DFT results

## tungstenite (tungsten disulphide) in P6_3/mmc, #194, erbium atom occupying a tungsten lattice site
DD-RSH-CAM results
remark: a charge may not be stable; this method missed its lab check
lowest value of q among the stable charge states: -3 e

## h-BN in P63/mmc, interstitial Pt
HSE06 results
remark: a lower state may be missing; this method missed its lab check
lowest value of q among the stable charge states: -2 e

## ZB indium(III) phosphide, rhenium atom occupying an indium lattice site
DD-RSH-CAM results
lowest value of q among the stable charge states: 0.00 e

## ordered Hf0.5Zr0.5O2 in P-1, #2, germanium atom occupying a zirconium lattice site, chemically ordered alloy
HSE06 results
lowest value of q among the stable charge states: -2 e

## alpha-aluminium fluoride, lanthanum atom occupying an aluminum lattice site
HSE06 results
remark: a further charge may be stable
lowest value of q among the stable charge states: 0.00 e

## ferroelectric lithium tantalate in R3c, #161, interstitial tungsten
r2SCAN with HSE06 band edges results
remark: a lower state may be missing; a further charge may be stable
lowest value of q among the stable charge states: 0.00 e

## sinoite (disilicon dinitride oxide), interstitial tungsten
HSE06 results
remark: a lower state may be missing; a charge may not be stable; a further charge may be stable; the carriers may be the host's own; this method missed its lab check
lowest value of q among the stable charge states: -4 e

## bixbyite indium(III) oxide in Ia-3, #206, rhodium atom occupying an indium lattice site, Wyckoff 8a site, 6-fold coordinated by O, mean neighbour distance 2.18 Å
r2SCAN with HSE06 band edges results
remark: a further charge may be stable
lowest value of q among the stable charge states: 0.00 e